DFT results

| Formula | Space group | System | Theory | Remark | Result |
|---|---|---|---|---|---|
| BaCaPt | P4/nmm | (100) surface, 11.8 Å film | PBEsol | - | E_vac − EF 2.6 eV |
| gold copper gallium oxide (AuCuGa2O4) | No. 187 | (11-20) face, 7.5 Å film | HSE06 | - | electron affinity 3.7 eV |
| FeSO4F | C2/c | Mn substituting for Fe, 1 in 4 | HSE06 | not the ground state | computed largest spacing between adjacent energy levels near the Fermi level 3.039 eV; computed HOMO-LUMO gap 3.039 eV; M_tot per cell 19 Bohr magnetons; largest atomic spin magnetic moment 4.257 Bohr magnetons |
| Hf5C4N | No. 12 | N_{C}^{×} (site 2 of 2), 30-atom cell, from the pure elements | BEEF-vdW | doubtful: it includes the strain energy of another functional's geometry | ΔEf -1.6 eV |
| Al2Se5 | C2/m | sheet, 4 layers | TASK | doubtful: the result may have an error that comes from the set-up or the analysis | electron effective mass m* 0.34 m_0 |
| SrGeN2 | No. 14 | Ge_{i}^{×}, 32-atom cell, from the pure elements | r2SCAN | - | ΔEf 4.4 eV |
| Pt-Al compound Pt5Al | No. 189 | - | PBEsol | - | formation enthalpy -0.4 eV per atom |
| hafnium titanium molybdenum nitride (Hf2TiMoN2) | No. 38 | (0 1 0) face, 11.2 Å film | HSE06 | doubtful: it includes the strain energy of another functional's geometry | surface energy 2.6 J/m² |
| CaAg2Ga | R-3m | (10-10) surface, 6.5 Å film | r2SCAN | - | surface energy 0.8 J/m² |
| Sr3SbBr3 | No. 221 | V_{Sb}^{×}, 28-atom cell, from the pure elements | PBEsol | - | ΔEf 3.7 eV |
| W5MoAl2 | P-4m2 | - | PET-OMat-S (machine-learned potential) | - | formation enthalpy 0.0 eV per atom |
| strontium ruthenium gallium oxide (Sr4RuGaO8) | No. 65 | - | LDA | not the ground state; doubtful: the moment doesn't fit the electron count, so bands are partly filled on this k-mesh | largest atomic spin magnetic moment 1.751 Bohr magnetons |